First-principles data

Ra$_2$ScO$_3$F (I4mm, #107) by r²SCAN => mean Bader basin volume (Ra) 27.6 Å³, mean Bader basin volume (Sc) 8.5 Å³, mean Bader basin volume (O) 15.0 Å³, mean Bader basin volume (F) 15.1 Å³
NaHAt (P$\bar{1}$, #2) by r2SCAN+rVV10 => nearest neighbours (H–H) 0.75 Å, nearest neighbours (Na–At) 3.23 Å
strontium palladium phosphide SrPdP (P6$_3$/mmc, #194) by r²SCAN => colour CIELAB (L*) 76, colour CIELAB (a*) 2, colour CIELAB (b*) 7, colour CIELAB (C*) 7
C$_{13}$H$_{11}$Cl$_2$N$_3$O$_3$ (P2$_1$, #4) by r2SCAN+rVV10 => mean Bader charge (C) 0.31 e, mean Bader charge (H) 0.28 e, mean Bader charge (O) -1.23 e, mean Bader charge (N) -1.00 e, mean Bader charge (Cl) -0.23 e